* an O vacancy with added F near the interface of amorphous HfO2 on amorphous SiO2, 1.5 Å into the amorphous SiO2 from interface 1: HSE06 hybrid DFT (remark: one site in one model; shallow levels aren't counted) stable charge with the Fermi level at the VBM of amorphous HfO2 1 e, stable charge with the Fermi level at the CBM of amorphous HfO2 -1 e